tetragonal Ba₂TeSe₂ (I4/mmm); r2SCAN+rVV10 (remark: has imaginary modes); largest imaginary phonon frequency -8 cm^-1; maximum phonon frequency 190 cm^-1; maximum longitudinal phonon frequency at the Gamma point 190 cm^-1
monoclinic Ba₂Zn₃F₁₀ (C2/m); DFT-r2SCAN (remark: has imaginary modes); largest imaginary phonon frequency -38 cm^-1; maximum phonon frequency 505 cm^-1; maximum longitudinal phonon frequency at the Gamma point 505 cm^-1
orthorhombic La₂CuSbS₅ (Ima2); DFT-r2SCAN (remark: has imaginary modes); largest imaginary phonon frequency -63 cm^-1; maximum phonon frequency 358 cm^-1; maximum longitudinal phonon frequency at the Gamma point 354 cm^-1
trigonal CsPuCl₆ (P3̄1c); r2SCAN+rVV10 (remark: has imaginary modes); largest imaginary phonon frequency -32 cm^-1; maximum phonon frequency 331 cm^-1
monoclinic Ca₂FeMoO₆ (C2/m); r2SCAN+U (remark: has imaginary modes); largest imaginary phonon frequency -123 cm^-1; maximum phonon frequency 764 cm^-1
monoclinic VMo₂S₄ (C2/m); DFT-r2SCAN (remark: has imaginary modes); largest imaginary phonon frequency -116 cm^-1
orthorhombic BaLa₂NiO₅ (Immm); r2SCAN+U (remark: has imaginary modes); largest imaginary phonon frequency -37 cm^-1; maximum phonon frequency 674 cm^-1; maximum longitudinal phonon frequency at the Gamma point 674 cm^-1
monoclinic SrSi(PO₄)₂ (C2/m); DFT-r2SCAN (remark: has imaginary modes); largest imaginary phonon frequency -40 cm^-1; maximum phonon frequency 1268 cm^-1; maximum longitudinal phonon frequency at the Gamma point 1268 cm^-1
GdAgSe2 (I41md); r2SCAN+rVV10 (remark: has imaginary modes); largest imaginary phonon frequency -44 cm^-1; maximum phonon frequency 211 cm^-1; maximum longitudinal phonon frequency at the Gamma point 211 cm^-1
orthorhombic NH₄CdBr₃ (Pnma); r2SCAN+rVV10 (remark: has imaginary modes); largest imaginary phonon frequency -160 cm^-1; maximum phonon frequency 3443 cm^-1; maximum longitudinal phonon frequency at the Gamma point 3443 cm^-1
monoclinic C₄H₆ClCuN₁₀ (P2/c); r2SCAN+rVV10 (remark: has imaginary modes); largest imaginary phonon frequency -39 cm^-1; maximum phonon frequency 3173 cm^-1; maximum longitudinal phonon frequency at the Gamma point 3173 cm^-1
orthorhombic YAgSnSe₃ (Cmcm); DFT-r2SCAN (remark: has imaginary modes); largest imaginary phonon frequency -68 cm^-1; maximum phonon frequency 214 cm^-1; maximum longitudinal phonon frequency at the Gamma point 214 cm^-1
monoclinic CaY₂F₈ (C2/m); DFT-r2SCAN (remark: has imaginary modes); largest imaginary phonon frequency -117 cm^-1; maximum phonon frequency 520 cm^-1; maximum longitudinal phonon frequency at the Gamma point 520 cm^-1
rhombohedral Ag₄MgO₆ (R3̄m); DFT-r2SCAN (remark: has imaginary modes); largest imaginary phonon frequency -22 cm^-1
triclinic NpH₃CPO₅ (P1̄); r2SCAN+rVV10 (remark: has imaginary modes); largest imaginary phonon frequency -28 cm^-1; maximum phonon frequency 3144 cm^-1
rhombohedral Pb₂GeI₆ (R3̄m); r2SCAN+rVV10 (remark: has imaginary modes); largest imaginary phonon frequency -41 cm^-1; maximum phonon frequency 167 cm^-1; maximum longitudinal phonon frequency at the Gamma point 167 cm^-1
orthorhombic Y₂MnSbO₇ (Imma); r2SCAN+U (remark: has imaginary modes); largest imaginary phonon frequency -154 cm^-1
tetragonal Han purple (I4/mmm); DFT-r2SCAN (remark: has imaginary modes); largest imaginary phonon frequency -94 cm^-1; maximum phonon frequency 1154 cm^-1; maximum longitudinal phonon frequency at the Gamma point 1154 cm^-1
monoclinic Mg₃Mn₄S₈ (C2/m); DFT-r2SCAN (remark: has imaginary modes); largest imaginary phonon frequency -73 cm^-1; maximum phonon frequency 346 cm^-1
trigonal CaVAsO₆ (P3̄1c); DFT-r2SCAN (remark: has imaginary modes); largest imaginary phonon frequency -76 cm^-1; maximum phonon frequency 748 cm^-1; maximum longitudinal phonon frequency at the Gamma point 745 cm^-1
monoclinic Ca₂LaAgTe₄ (P2/m); r2SCAN+rVV10 (remark: has imaginary modes); largest imaginary phonon frequency -24 cm^-1; maximum phonon frequency 226 cm^-1; maximum longitudinal phonon frequency at the Gamma point 226 cm^-1
rhombohedral BaCuF₆ (R3̄m); DFT-r2SCAN (remark: has imaginary modes); largest imaginary phonon frequency -175 cm^-1
orthorhombic BaMnN₃ (Cmcm); DFT-r2SCAN (remark: has imaginary modes); largest imaginary phonon frequency -153 cm^-1
monoclinic Cs₂Rb₃InBr₆ (C2/m); r2SCAN+rVV10 (remark: has imaginary modes); largest imaginary phonon frequency -26 cm^-1; maximum phonon frequency 127 cm^-1; maximum longitudinal phonon frequency at the Gamma point 127 cm^-1
Sr3Nb2O8 (R-3m); DFT-r2SCAN (remark: has imaginary modes); largest imaginary phonon frequency -104 cm^-1; maximum phonon frequency 910 cm^-1; maximum longitudinal phonon frequency at the Gamma point 910 cm^-1
cubic Sr₂CaWO₆ (Fm3̄m); DFT-r2SCAN (remark: has imaginary modes); largest imaginary phonon frequency -184 cm^-1; maximum phonon frequency 885 cm^-1
monoclinic CaAg₂(SeO₃)₂ (C2/m); DFT-r2SCAN (remark: has imaginary modes); largest imaginary phonon frequency -18 cm^-1; maximum phonon frequency 853 cm^-1; maximum longitudinal phonon frequency at the Gamma point 853 cm^-1
SrCu2Te2 (P-3m1); r2SCAN+rVV10 (remark: has imaginary modes); largest imaginary phonon frequency -23 cm^-1; maximum phonon frequency 180 cm^-1; maximum longitudinal phonon frequency at the Gamma point 173 cm^-1
hexagonal Sr₄Zn₃F₁₄ (P6̄2m); DFT-r2SCAN (remark: has imaginary modes); largest imaginary phonon frequency -21 cm^-1; maximum phonon frequency 501 cm^-1; maximum longitudinal phonon frequency at the Gamma point 499 cm^-1
Al2(PO4)(OH)3 (C2/m); DFT-r2SCAN (remark: has imaginary modes); largest imaginary phonon frequency -47 cm^-1; maximum phonon frequency 3729 cm^-1; maximum longitudinal phonon frequency at the Gamma point 3729 cm^-1
In2Cr3O8 (C2/m); r2SCAN+U (remark: has imaginary modes); largest imaginary phonon frequency -265 cm^-1
tetragonal La₂ZrN₂Te₂ (I4/mmm); DFT-r2SCAN (remark: has imaginary modes); largest imaginary phonon frequency -171 cm^-1; maximum phonon frequency 758 cm^-1; maximum longitudinal phonon frequency at the Gamma point 550 cm^-1